First-principles data

Formula	Space group	Case	Method	Remark	Result
amorphous SiO2 with 4.1 OH groups/nm²	-	N atom (in a molecule with no bond to the surface; bonded to N and C; accepting an H bond from O) of intact adsorbed benzotriazole, coverage 0.69 per nm²	r2SCAN on r2SCAN+rVV10 geometries	one small patch, and a learned potential made the glass; the surface is metastable, as it has a lower form	Bader charge on N in the ground state -0.65 e; Bader charge on core-ionised N, counting the hole's positive charge -0.75 e; Bader electron gain ΔN of the adsorbate in response to core ionization (overestimates the transferred charge) 0.12
α-Al2O3	R-3c	N on O's site next to interstitial H, charge 0, atom: N with 1 H at 1.02 Å and 4 Al at 1.88 to 2.03 Å, part of the defect	r2SCAN	-	ground-state Bader charge of N -2.02 e
gallium(III) nitride (GaN)	-	B–vacancy defect pair (B_Ga–V_Ga), charge -3, atom: N with 1 B at 1.50 Å and 2 Ga at 1.90 Å, 1.5 Å from the defect	r2SCAN	-	ground-state Bader charge of N -1.80 e; N Bader charge variation ΔQ with respect to the perfect lattice -0.19 e
TiN(001)/a-ZrO2/TiN(001) stack	-	N atom (bonded to 6 Ti at 2.11 to 2.13 Å; 4.2 Å into the electrode from the electrode's outer plane) in a stack	r2SCAN	one small model of the interface; the stack has a lower, rebuilt form	Bader charge on N in the ground state -1.83 e